Computed values

formula; symmetry; method; remark; energy of mixing from InOCl and AlOCl in the Pmmn structure [meV/atom]
AlInO2Cl2; Pmm2; r²SCAN+D3(BJ); doubtful: the cell and its end members may not have kept one structure; 92.29